pair of neutral As and Ir atoms in vacuum, lowest electronic state found, head-on collision, by centre-of-mass energy
functional: scalar-relativistic LDA
remark: not checked against measurements; lacks spin-orbit coupling, which matters here
closest-approach distance at 1 eV: 1.648 angstrom
closest-approach distance at 3 eV: 1.608 angstrom
closest-approach distance at 10 eV: 1.510 angstrom
closest-approach distance at 30 eV: 1.356 angstrom
closest-approach distance at 100 eV: 1.135 angstrom
closest-approach distance at 300 eV: 0.908 angstrom

an isolated pair of neutral Ni and Pd atoms, lowest electronic state found, head-on collision, by centre-of-mass energy
functional: scalar-relativistic ωB97M-V
remark: not checked against measurements
closest-approach distance at 1 eV: 1.817 angstrom
closest-approach distance at 3 eV: 1.708 angstrom
closest-approach distance at 10 eV: 1.521 angstrom
closest-approach distance at 30 eV: 1.303 angstrom
closest-approach distance at 100 eV: 1.050 angstrom
closest-approach distance at 300 eV: 0.821 angstrom

pair of neutral Cl and Tc atoms in vacuum, lowest electronic state found, head-on collision, by centre-of-mass energy
functional: scalar-relativistic Hartree-Fock
remark: not checked against measurements
closest-approach distance at 1000 eV: 0.552 angstrom
closest-approach distance at 3000 eV: 0.3772 angstrom

an isolated pair of neutral Ru and Pt atoms, lowest electronic state found, head-on collision, by centre-of-mass energy
functional: scalar-relativistic PBE0
remark: not checked against measurements
closest-approach distance at 300 eV: 0.963 angstrom
closest-approach distance at 1000 eV: 0.733 angstrom
closest-approach distance at 3000 eV: 0.538 angstrom

an isolated pair of neutral H and Os atoms, lowest electronic state found, head-on collision, by centre-of-mass energy
functional: scalar-relativistic r2SCAN
remark: not checked against measurements
closest-approach distance at 300 eV: 0.3721 angstrom
closest-approach distance at 1000 eV: 0.2238 angstrom
closest-approach distance at 3000 eV: 0.1301 angstrom

an isolated pair of neutral Y and La atoms, lowest electronic state found, head-on collision, by centre-of-mass energy
functional: scalar-relativistic LDA
remark: not checked against measurements
closest-approach distance at 1 eV: 2.013 angstrom
closest-approach distance at 3 eV: 1.932 angstrom
closest-approach distance at 10 eV: 1.764 angstrom
closest-approach distance at 30 eV: 1.531 angstrom
closest-approach distance at 100 eV: 1.240 angstrom
closest-approach distance at 300 eV: 0.964 angstrom

pair of neutral S and Zr atoms in vacuum, lowest electronic state found, head-on collision, by centre-of-mass energy
functional: scalar-relativistic MP2
remark: not checked against measurements
closest-approach distance at 1 eV: 1.650 angstrom
closest-approach distance at 3 eV: 1.604 angstrom
closest-approach distance at 10 eV: 1.488 angstrom
closest-approach distance at 30 eV: 1.302 angstrom
closest-approach distance at 300 eV: 0.782 angstrom
closest-approach distance at 1000 eV: 0.533 angstrom

pair of neutral O and Tc atoms in vacuum, lowest electronic state found, head-on collision, by centre-of-mass energy
functional: scalar-relativistic Hartree-Fock
remark: not checked against measurements
closest-approach distance at 1000 eV: 0.4405 angstrom
closest-approach distance at 3000 eV: 0.2874 angstrom

pair of neutral Tc and Pb atoms in vacuum, lowest electronic state found, head-on collision, by centre-of-mass energy
functional: scalar-relativistic r2SCAN
remark: not checked against measurements
closest-approach distance at 300 eV: 0.996 angstrom
closest-approach distance at 1000 eV: 0.748 angstrom
closest-approach distance at 3000 eV: 0.547 angstrom

pair of neutral B and N atoms in vacuum, lowest electronic state found, head-on collision, by centre-of-mass energy
functional: scalar-relativistic r2SCAN
remark: not checked against measurements
closest-approach distance at 1000 eV: 0.1888 angstrom
closest-approach distance at 3000 eV: 0.0970 angstrom

an isolated pair of neutral Al and I atoms, lowest electronic state found, head-on collision, by centre-of-mass energy
functional: scalar-relativistic CCSD(T)
remark: not checked against measurements
closest-approach distance at 3000 eV: 0.3685 angstrom

an isolated pair of neutral Ga and Xe atoms, lowest electronic state found, head-on collision, by centre-of-mass energy
functional: scalar-relativistic CCSD(T)
remark: not checked against measurements
closest-approach distance at 1 eV: 2.515 angstrom
closest-approach distance at 3 eV: 2.178 angstrom
closest-approach distance at 10 eV: 1.807 angstrom
closest-approach distance at 30 eV: 1.484 angstrom
closest-approach distance at 100 eV: 1.154 angstrom
closest-approach distance at 300 eV: 0.901 angstrom

an isolated pair of neutral O and Rh atoms, lowest electronic state found, head-on collision, by centre-of-mass energy
functional: scalar-relativistic r2SCAN
remark: not checked against measurements
closest-approach distance at 1000 eV: 0.4463 angstrom
closest-approach distance at 3000 eV: 0.2909 angstrom

pair of neutral Ti and Cd atoms in vacuum, lowest electronic state found, head-on collision, by centre-of-mass energy
functional: scalar-relativistic ωB97M-V
remark: not checked against measurements
closest-approach distance at 1 eV: 2.343 angstrom
closest-approach distance at 3 eV: 2.041 angstrom
closest-approach distance at 10 eV: 1.701 angstrom
closest-approach distance at 30 eV: 1.393 angstrom
closest-approach distance at 100 eV: 1.080 angstrom
closest-approach distance at 300 eV: 0.827 angstrom

an isolated pair of neutral K and Sn atoms, lowest electronic state found, head-on collision, by centre-of-mass energy
functional: scalar-relativistic MP2
remark: not checked against measurements
closest-approach distance at 1000 eV: 0.599 angstrom
closest-approach distance at 3000 eV: 0.4052 angstrom

pair of neutral Cs and Pt atoms in vacuum, lowest electronic state found, head-on collision, by centre-of-mass energy
functional: scalar-relativistic PBE0
remark: not checked against measurements
closest-approach distance at 300 eV: 1.030 angstrom
closest-approach distance at 1000 eV: 0.774 angstrom
closest-approach distance at 3000 eV: 0.570 angstrom

an isolated pair of neutral Pd and Hg atoms, lowest electronic state found, head-on collision, by centre-of-mass energy
functional: scalar-relativistic r2SCAN
remark: not checked against measurements
closest-approach distance at 1000 eV: 0.750 angstrom
closest-approach distance at 3000 eV: 0.551 angstrom

free pair of neutral iron atoms, lowest electronic state found, head-on collision, by centre-of-mass energy
functional: scalar-relativistic CCSD(T)
remark: not checked against measurements
closest-approach distance at 10 eV: 1.312 angstrom
closest-approach distance at 30 eV: 1.115 angstrom
closest-approach distance at 100 eV: 0.900 angstrom
closest-approach distance at 300 eV: 0.702 angstrom
closest-approach distance at 1000 eV: 0.514 angstrom
closest-approach distance at 3000 eV: 0.3599 angstrom

pair of neutral Cl and I atoms in vacuum, lowest electronic state found, head-on collision, by centre-of-mass energy
functional: scalar-relativistic ωB97M-V
remark: not checked against measurements
closest-approach distance at 1000 eV: 0.592 angstrom
closest-approach distance at 3000 eV: 0.398 angstrom

pair of neutral Se and Bi atoms in vacuum, lowest electronic state found, head-on collision, by centre-of-mass energy
functional: scalar-relativistic LDA
remark: not checked against measurements
closest-approach distance at 300 eV: 0.957 angstrom
closest-approach distance at 1000 eV: 0.710 angstrom
closest-approach distance at 3000 eV: 0.517 angstrom

pair of neutral H and Nb atoms in vacuum, lowest electronic state found, head-on collision, by centre-of-mass energy
functional: scalar-relativistic PBE0
remark: not checked against measurements
closest-approach distance at 1 eV: 1.210 angstrom
closest-approach distance at 3 eV: 1.123 angstrom
closest-approach distance at 10 eV: 0.949 angstrom
closest-approach distance at 30 eV: 0.742 angstrom
closest-approach distance at 100 eV: 0.519 angstrom
closest-approach distance at 300 eV: 0.3343 angstrom

pair of neutral He and Na atoms in vacuum, lowest electronic state found, head-on collision, by centre-of-mass energy
functional: scalar-relativistic r2SCAN
remark: not checked against measurements
closest-approach distance at 1000 eV: 0.1461 angstrom
closest-approach distance at 3000 eV: 0.0699 angstrom

free pair of neutral yttrium atoms, lowest electronic state found, head-on collision, by centre-of-mass energy
functional: scalar-relativistic MP2
remark: not checked against measurements
closest-approach distance at 1 eV: 2.083 angstrom
closest-approach distance at 3 eV: 1.949 angstrom
closest-approach distance at 10 eV: 1.730 angstrom
closest-approach distance at 30 eV: 1.473 angstrom
closest-approach distance at 100 eV: 1.177 angstrom
closest-approach distance at 300 eV: 0.910 angstrom

pair of neutral N and Co atoms in vacuum, lowest electronic state found, head-on collision, by centre-of-mass energy
functional: scalar-relativistic LDA
remark: not checked against measurements
closest-approach distance at 1000 eV: 0.3591 angstrom
closest-approach distance at 3000 eV: 0.2233 angstrom